DFT results

Compound, System, Functional, Remark, Result
uncovered (0001) face of cobalt, "surface Co atom (bonded to 9 Co, and to P of the adsorbate; 0.1 Å above the adsorbate-free surface's top heavy atom) beside reacted PH3 (split into PH2 (on Co) and H (on Co)), coverage 1.19 × 10¹⁴ cm⁻²", r2SCAN ΔSCF on r2SCAN+rVV10 geometries, "its lab check passed, but had no case like this; other products may be lower; about the mean of a spin-split line", Co 2p3/2 binding energy shift relative to the substrate peak -0.04 eV; Co 2p3/2 initial-state shift vs. the substrate line -0.12 eV; final-state (screening) contribution to the Co 2p3/2 binding energy shift from the substrate line 0.08 eV
"bare CoSi2(111), ending in a Si-Co-Si trilayer", "surface Co atom (bonded to 7 Si, and to Si of the adsorbate; 0.4 Å below the adsorbate-free surface's top heavy atom) beside reacted SiH3(NiPr2) (split into C6H16NSi (on Co and Si) and H (on Co and Si)), coverage 0.91 per nm²", RPBE ΔSCF on r2SCAN+rVV10 geometries, "its lab check passed, but had no case like this; other products may be lower", Co 2p3/2 binding energy shift relative to the substrate peak 0.11 eV